Simulation summary

crystal  symmetry  case  functional  remark  result
the gas-phase abstraction Zn(C2H5)2 + NH2 → Zn(C2H4)(C2H5) + NH3  -  -  r2SCAN-D4//ωB97X-D3(BJ)  -  reaction enthalpy at 298 K -62.4 kJ/mol
N on O's site near the interface of amorphous HfO2 on amorphous InGa3Zn2O8  -  0.1 Å into the amorphous InGa3Zn2O8 from interface 1, at a site bonded to 2 Hf + 1 In  r²SCAN  one site in one model; includes a wider rearrangement of the stack; not converged with the cell's size; its depth differs with its charge; the same calculation in HSE06 missed its lab check  effective correlation energy U (charge +2) 0.42 eV; effective correlation energy U (charge +1) -0.06 eV; effective correlation energy U (charge 0) -1.09 eV
added boron atom in amorphous TiN  -  in one cell, at the highest saddle of the easiest endless path, with nearby atoms N 1.43, Ti 2.33, Ti 2.36, Ti 2.38, Ti 2.38, Ti 2.76, Ti 2.84 Å away, without zero-point energy  PBEsol on rescaled r2SCAN geometries  not checked against measurements; an unconverged hop may be higher; for H in metallic glasses such barriers are mostly above the measured ones; a learned potential made the glass  activation energy of permeation (per atom, from α-rhombohedral B) 1.79 eV
clean AlN(10-10)  -  ordered monolayer of the sulfonic acid C18H38O3S (R-SO3H → RSO3* + H*, R = octadecyl, H* on a surface anion), areal density 3.24 nm⁻², 1-molecule supercell  rev-vdW-DF2  this kind of calculation missed its lab check; such tilts were far too large  tilt of the tails from the surface normal 51 degrees
bare Ir(111)  -  Cl atom (bonded to 2 Ir of the surface) of the adsorbed product of the step MoCl4* → MoCl3* + Cl* (earlier: MoCl5 dissociates at its bond to Cl), coverage 0.98 per nm²  r2SCAN+rVV10  the product may have lower forms  shortest bond length Cl-Ir (to the surface) 2.44 Å; longest bond length Cl-Ir (to the surface) 2.45 Å; height above the adsorbate-free surface's top heavy atom 2.1 Å
the gas-phase oxidative addition Ru(cod)(CO)2 + H2O → RuH(cod)(OH)(CO)2  -  cod: 1,5-cyclooctadiene  transition-state theory with Eckart tunneling on PW6B95-D3(BJ)//ωB97X-D3(BJ)  the same calculation in ωB97M-V missed its lab check on rates; may be far slower at low pressure  log10 of the rate constant in cm³ molecule⁻¹ s⁻¹ (100 °C, high-pressure limit) -26.7; log10 of the rate constant in cm³ molecule⁻¹ s⁻¹ (200 °C, high-pressure limit) -24.2; log10 of the rate constant in cm³ molecule⁻¹ s⁻¹ (300 °C, high-pressure limit) -22.4; log10 of the rate constant in cm³ molecule⁻¹ s⁻¹ (400 °C, high-pressure limit) -21.1
B4 ZnO  -  Zn-site Ru (Ru_Zn), total magnetic moment 5 μB for q = +1 and 4 μB for q = 0  HSE  such values missed their lab check  emission width at 0 K (hole capture at charge 0) 0.43 eV
fluorinated anatase TiO2 (001) surface bearing 4.7 terminal F/nm²  -  etch step HBr(g) → Br (on 1 Ti) + H (on 1 O), with the surface's Ti-F formed (HBr splitting its H-Br bond, starting over Ti and O), periodic surface cell, 1.28 nm² in area  HSE06-D3(BJ)//r2SCAN+rVV10  not checked against measurements  adsorption energy before reaction (negative if bound) -0.37 eV; reaction energy (from the separated reactants to the product) -0.75 eV
pristine TiN(100)  -  surface Ti atom (bonded to 5 N, and to Cl of the adsorbate; 0.1 Å below the adsorbate-free surface's top heavy atom; one of 2 alike) beside the adsorbed product of the step BCl3 → BCl2* + Cl*, adsorption density 0.86 nm⁻²  r2SCAN+rVV10  the product may have lower forms  shortest bond length Ti-N 2.01 Å; longest bond length Ti-N 2.24 Å; bond length Ti-Cl (to the adsorbate) 2.60 Å
Si-substituted GaAlAs2 (P-4m2, 1.56% of As atoms replaced, dopant density 3.4×10²⁰ cm⁻³)  -  ordered alloy, neutral dopants in a periodic supercell, undoped r2SCAN lattice parameters, without SOC  LAK on r2SCAN geometries  not checked against measurements  Fermi level below the valence band edge 0.115 eV; Fermi level below the conduction band edge 1.866 eV
decomposition of chemisorbed or physisorbed CO2 to surface-bound CO and O on Al/Ru-terminated RuAl(110)  -  -  optB88-vdW//rev-vdW-DF2  the same calculation in rev-vdW-DF2 missed its lab check  activation barrier from the adsorbed reactant 0.08 eV; energy of the transition state relative to the gas-phase reactant -0.57 eV
Cl on O's site in amorphous In-Zn oxide (In:Zn = 1:5)  -  Fermi level at the conduction band minimum, against ½Cl2 and ½O2  r²SCAN  a learned potential made the glass; not checked against measurements; the sites that gave a value needn't be typical; some sites trap no further electrons; some of its traps are shallow in r2SCAN, and may ionise in a larger cell  standard deviation over sites of the formation energy (charge -1) 1.04 eV
α-cristobalite SiO2(101) with 4.9 single silanols per nm²  -  band of the rock of CH3 bonded to In (the lower in wavenumber of 2 such; 2 modes per cell) at the reacting site after the step Hf-O-H* + InMe3 → Hf-O-InMe2* + CH4 (earlier: HfCl4 binds at O-H and loses Cl as HCl, then H2O replaces the grafted group's Cl with OH, releasing HCl (three times)), 1.6 nm² cell  r2SCAN+rVV10  not checked against measurements; the product may have lower forms; less sure, as it couples to atoms that were held  infrared intensity (per cell, field normal to the surface) 10 km/mol
substitutional Ta on the Ti site in amorphous Ti35Al15N50  -  averaged over sites  PBEsol on r2SCAN geometries  not checked against measurements; a learned potential made the glass  substitution energy (against bulk Ta and bulk Ti) 1.12 eV
ordered Hf0.5Zr0.5O2  Pc, no. 7  Hf-site Ag (Ag_Hf), total magnetic moment 1 μB for q = 0 and 0 μB for q = -1  HSE  the host also self-traps holes; such barriers missed their lab check, and real ones can be far lower  classical capture barrier from the configuration-coordinate curves (hole capture at charge -1) 0.02 eV; Marcus capture barrier (hole capture at charge -1) 0.00 eV
cubic Co  Fm-3m, no. 225  free-standing (100) slab, 2.94 nm thick,, 17-layer slab  r2SCAN on rescaled PBEsol geometries  a lower magnetic state may have been missed  density of states at the Fermi level 0.650 states/(eV atom)
Ga_i near the a-Al2O3/a-InGa3Zn2O8 interface  -  5.2 Å inside a-Al2O3 from interface 2, O coordination number 4 (q = +3) and 1 (q = +1)  TASK  one site in one model; a metastable level in HSE06; the same calculation in HSE06 missed its lab check  transition level above valence band of amorphous InGa3Zn2O8 (+2/+1) 2.58 eV
IrO2(110)-supported Mo_2 cluster (bare support)  -  lowest-energy structure found, unreacted with the surface  GGA-PBEsol  the same calculation in r2SCAN+rVV10 missed its lab check; may include a change of the surface itself; rests on an intact structure that is metastable against reacting with the surface; the thin slab distorts  binding energy per atom against isolated adatoms (positive if bound) 0.63 eV; energy to detach one atom as an isolated adatom 1.27 eV; energy per atom relative to the bulk metal 0.83 eV; binding energy per atom against free atoms (positive if bound) 6.29 eV
hexagonal hafnium boride (HfB2)  P6/mmm, no. 191  Hf-site Si (Si_Hf), rich limits from the elemental reference phases or the onset of spontaneous vacancy formation, neglecting secondary compound phases  optB86b-vdW on r2SCAN geometries  not checked against measurements; may not be converged with the cell's size  solution energy (Hf-rich, Si from bulk Si) 6.15 eV; solution energy (B-rich, Si from bulk Si) 3.03 eV
Al dangling bond (backed by three N) with added NH2 near the interface of Si3N4 on the polar faces of Al0.25Ga0.75N  -  0.7 Å inside Al0.25Ga0.75N from interface 1, where its (0001) metal face meets Si3N4  r²SCAN  one site in one model; its depth differs with its charge; this method missed its lab check  N-H bond length (charge state 0) 1.013 Å; harmonic N-H stretch wavenumber (charge state 0) 3437 cm-1; anharmonic N-H stretch wavenumber (charge state 0) 3240 cm-1; harmonic N-D stretch wavenumber (charge state 0) 2511 cm-1; anharmonic N-D stretch wavenumber (charge state 0) 2406 cm-1
decomposition of chemisorbed or physisorbed SiHI to surface-bound SiH and I on Si/Ti-terminated Ti5Si3(0001)  -  -  optB88-vdW//rev-vdW-DF2  the same calculation in rev-vdW-DF2 missed its lab check; the program warned about an electronic state; the barrier may be far too high, as the top wasn't joined to the reactant; no saddle, as the path falls straight to the products  energy of the proposed path's top above the adsorbed reactant 0.87 eV
NiAl by thermal atomic layer deposition, NiCp(NO), Al(C2H5)3 (AB sequence), on Al-terminated NiAl(100)  -  doses: 10 Pa for 2 s then 100 Pa for 10 s, with 5 s purges  a mean-field microkinetic model on RPBE//rev-vdW-DF2 (worse than guessing on published processes)  this model missed its lab check; growth from the precursor alone may be false; the precursor already loosens a ligand as it lands; the model has no sink for the precursor's carbon, so any that stays limits growth; saturation is unsure, as dense layers rebuild the surface; no growth of NiAl, with solid AlN favoured; that may be false, as this functional puts deposition too far uphill; the co-reactant alone keeps depositing its own metal  net Al growth per cycle (200 °C) 0.00 atoms/nm²; net Ni growth per cycle (200 °C) 0.00 atoms/nm²; net Al growth per cycle (300 °C) 0.00 atoms/nm²; net Ni growth per cycle (300 °C) 0.00 atoms/nm²
amorphous In-Ga-Zn oxide (In:Ga:Zn = 1:2:1)  -  O atom (bonded to 2 In and 2 Zn; 3.66 Å from the defect) at an O vacancy (charge +2; the missing O was bonded to 2 Ga and 1 Zn; nearest metals Zn at 2.1 Å, Ga at 2.3 Å, Ga at 2.9 Å, Ga at 3.0 Å and Zn at 3.7 Å)  LAK on r2SCAN geometries  such values missed their lab check; a learned potential made the glass  quadrupole coupling C_Q of ¹⁷O -3.84 MHz
zeta-Nb2O5  -  O-site As (As_O), 8f Wyckoff site, 2 Nb neighbours, mean distance 1.94 Å  r2SCAN with HSE06 band edges  a lower state may be missing; a further charge may be stable; this method missed its lab check  highest stable charge 7 e